r²SCAN predicts that MnFe6Ga6 [Immm] has a bulk modulus B_0 of 132 GPa.
r²SCAN predicts that K3Ta12O31 [Pm] has a bulk modulus B_0 of 188 GPa.
r²SCAN predicts that Mg3Fe8Al [P3m1] has a bulk modulus B_0 of 100 GPa.
r²SCAN gives BiSc3(BO3)4 [R3] a bulk modulus B_0 of 141 GPa.
r2SCAN+rVV10 predicts that Hg3Bi4Sb2 [P-1] has a bulk modulus B_0 of 26 GPa.
r2SCAN+U gives Cu3Mo2O9 [P-1] a bulk modulus B_0 of 40 GPa.
r2SCAN+rVV10 predicts that Y3BeGe2 [Pnma] has a bulk modulus B_0 of 79 GPa.
PBEsol gives γ-Nb4N3 [I4/mmm] a bulk modulus B_0 of 305 GPa.
r²SCAN predicts that ThMnAl [Imma] has a bulk modulus B_0 of 73 GPa.
r²SCAN gives Cu2MgSiS4 [Pmn21] a bulk modulus B_0 of 80 GPa.
r²SCAN gives Cs12K3Au4 [Im-3m] a bulk modulus B_0 of 4 GPa.
r2SCAN+U+rVV10 gives Ni2(TeO3)Cl2 [P2_1/m] a bulk modulus B_0 of 57 GPa.
r2SCAN+rVV10 gives Li2HfAs2 [P-3m1] a bulk modulus B_0 of 65 GPa.
r2SCAN+rVV10 predicts that Sc2GeO5 [C2/c] has a bulk modulus B_0 of 128 GPa.
r2SCAN+rVV10 gives CuGaSeS [I2_12_12_1] a bulk modulus B_0 of 81 GPa.
r2SCAN+U predicts that Li2Fe3F8 [P4_332] has a bulk modulus B_0 of 48 GPa.
r2SCAN+rVV10 gives inverse spinel MgIn2O4 [Imma] a bulk modulus B_0 of 160 GPa.
r2SCAN+U predicts that Ca4Ag2O7 [P21/c] has a bulk modulus B_0 of 94 GPa.
r2SCAN+rVV10 gives Pd5Ge [C2/m] a bulk modulus B_0 of 181 GPa.
r²SCAN predicts that TiPd5Si [P4/mmm] has a bulk modulus B_0 of 190 GPa.
r²SCAN gives YPdZn [P-62m] a bulk modulus B_0 of 96 GPa.
r²SCAN gives Sc3SbTe2 [C2/c] a bulk modulus B_0 of 67 GPa.
r2SCAN+rVV10 predicts that AgZnInTe3 [Cm] has a bulk modulus B_0 of 47 GPa.
r²SCAN predicts that Y4PtCd [F-43m] has a bulk modulus B_0 of 63 GPa.